Calculated properties

When UNp5S6 in C2/m is calculated with HSE, the theoretical band-gap energy is 0.00 eV.
We ran r²SCAN on CaZr4Pd5 in P4/mmm and found that its mean Ca Bader volume is 14.9 Å3, its mean Zr Bader volume is 14.5 Å3 and its mean Pd Bader volume is 24.4 Å3.
When Ca2InNSn in P4/mmm, No. 123 is calculated with r²SCAN, the mean Ca Bader volume is 13.6 Å3, the mean In Bader volume is 23.6 Å3, the mean Sn Bader volume is 41.8 Å3 and the mean N Bader volume is 16.0 Å3.
We ran r²SCAN+rVV10 on CsHgHoTe3 in Cmcm, No. 63 and found that its effective hole mass parallel to a is 0.18 mₑ, its mh* along c is 0.94 mₑ and its effective hole mass parallel to b is 2.4 mₑ.
We ran r²SCAN on AgBaGa2Sn in Imm2, No. 44 and found that its bandwidth of hyperbolic dispersion is 0.00 eV and its mean imaginary part of the interband dielectric function from 800 to 2500 nm is 30.
We ran r²SCAN on Mg2ScZr4 in Cmmm, No. 65 and found that its unscreened Drude plasma frequency ħω_p is 3.12 eV, its lowest of the three principal unscreened plasma energies is 2.33 eV, its energy of the lowest plasmon mode is 14.02 eV, its plasmonic figure of merit −ε′/ε″ at 633 nm is 0.29, its solar absorptance αs (opaque) is 35 % and its daylight transmittance of a 10 nm film is 22 %.
We ran r²SCAN on TaTiW3 in Cm, No. 8 and found that its g(EF) is 0.76 per eV per atom.
We ran r²SCAN on Mg2Ni2Y3 in Cmmm, No. 65 and found that its mean atomic volume is 22.9 A^3/atom.
When Zr2N in P-3m1 is calculated with r²SCAN, the C11 is 324 GPa, the C12 is 60.3 GPa, the C13 is 88.5 GPa, the C33 is 311 GPa, the C44 is 40.3 GPa and the C14 is -34.0 GPa.
We ran r²SCAN+rVV10 on C13H10N2O3 in P-1 and found that its per-atom electron population of the occupied C(2p) states is 2.7, its mean energy of the filled carbon 2p states measured from the valence band edge is -5.37 eV, its per-atom electron population of the occupied H(1s) states is 0.7, its mean energy of the filled hydrogen 1s states measured from the valence band edge is -6.63 eV, its per-atom electron population of the occupied O(2p) states is 4.3 and its mean energy of the filled oxygen 2p states measured from the valence band edge is -4.78 eV.
When Ag9Ca3La2 in C222, No. 21 is calculated with r²SCAN, the mean Ca Bader volume is 14.0 Å3, the mean La Bader volume is 25.1 Å3 and the mean Ag Bader volume is 26.0 Å3.
When RuSn2Sr in P21/m, No. 11 is calculated with r²SCAN, the average Bader charge of Sr is 1.39 e, the average Bader charge of Ru is -0.90 e and the average Bader charge of Sn is -0.24 e.
When AgF4Fe in Cmcm, No. 63 is calculated with HSE, the theoretical band-gap energy is 3.35 eV.
When Ag2BeGeSe4 in I-4, No. 82 is calculated with r²SCAN, the C11 is 83.5 GPa, the C12 is 51.8 GPa, the C13 is 50.5 GPa, the C33 is 67.0 GPa, the C44 is 20.0 GPa and the C66 is 30.4 GPa.
When Tl2PdF4 in C2/m is calculated with r²SCAN, the E_f is -1.73 eV atom⁻¹.
When Ag2BeCl4 in I-42m, No. 121 is calculated with HSE, the theoretical direct band gap is 4.46 eV and the theoretical SOC-corrected band gap is 3.68 eV.
When Ca2InS4 in P-1, No. 2 is calculated with r²SCAN, the NN S–S separation is 2.12 Å, the shortest In–S bond length is 2.42 Å and the shortest Ca–S bond length is 2.73 Å.
We ran r²SCAN on Co3Ge5Pr2 in Ibam, No. 72 and found that its mean atomic volume is 17.1 A^3/atom.
We ran r²SCAN+rVV10 on C16H8O10Sc2 in I4122 and found that its main component Vzz of the EFG tensor at Sc is -2.24 ×10²¹ V/m², its quadrupole asymmetry parameter for scandium is 0.75, its Sc NQCC (absolute value) is 11.9 MHz and its highest Sc NQR frequency is 2.40 MHz.
We ran r²SCAN on ordered Ta0.5Nb0.5B in Amm2, No. 38 and found that its bulk modulus is 287 GPa.
When CN2O2TmY in P3m1, No. 156 is calculated with r²SCAN shifted to the HSE06 gap, the refractive index n (λ → ∞) is 1.94, the high-frequency dielectric constant is 3.78, the refractive index n (λ = 589 nm) is 1.98, the long-wavelength birefringence is 0.329, the birefringence value (Δn) at λ = 589 nm is 0.359 and the constringence is 39.
We ran r²SCAN on Au2HfMg in P4/mmm, No. 123 and found that its magnitude of the Hf spin magnetic moment with spin-orbit coupling is 0.32 Bohr magnetons and its total spin magnetic moment with spin-orbit coupling is 0.56 μB per formula unit.
We ran r²SCAN+rVV10 on C32H28Co3N6O10 in P-1, No. 2 and found that its C45 is 1.5 GPa, its C46 is 1.0 GPa and its C56 is 1.6 GPa.
We ran r²SCAN on FeGeS in P21/c, No. 14 and found that its me* at 6° from a is 1.2 mₑ, its effective electron mass at 6° to the ab-plane normal is 1.2 mₑ and its me* along b is 3.3 mₑ.
We ran r²SCAN on magnesium selenate in I-4, No. 82 and found that its me* in the ab plane is 0.69 mₑ and its me* along c is 0.65 mₑ.
When Li2NaO4Tc in I-42m, No. 121 is calculated with HSE, the theoretical band-gap energy is 2.95 eV.
We ran r²SCAN on AgIn4Y5 in P4/mmm, No. 123 and found that its d ln M/d ln V is -0.83 and its bulk modulus under hydrostatic loading is 62.6 GPa.
When EuTmCuS3 in Cmcm is calculated with r²SCAN, the electron effective mass along a is 0.47 mₑ, the me* along c is 1.2 mₑ and the me* along b is 1.4 mₑ.
We ran r²SCAN on Ga3Ti4 in P6/mmm, No. 191 and found that its mean atomic volume is 15.6 A^3/atom.
We ran r²SCAN on Au4Hf3 in I4/mmm, No. 139 and found that its Im ε_inter at ħω = 0.5 eV is 19, its Im ε_inter at ħω = 0.75 eV is 19, its Im ε_inter at ħω = 1 eV is 14, its Im ε_inter at ħω = 1.25 eV is 14, its Im ε_inter at ħω = 1.5 eV is 20 and its Im ε_inter at ħω = 2 eV is 19.
We ran r²SCAN on CdSiSr in P63/mmc, No. 194 and found that its partial DOS of Sr 4d states at EF per eV and Sr atom is 0.13, its partial DOS of Cd 4d states at EF per eV and Cd atom is 0.001 and its partial DOS of Si 3p states at EF per eV and Si atom is 0.029.
We ran r²SCAN+rVV10 on C11H14ClN3O2S in P-1, No. 2 and found that its theoretical band-gap energy is 3.57 eV.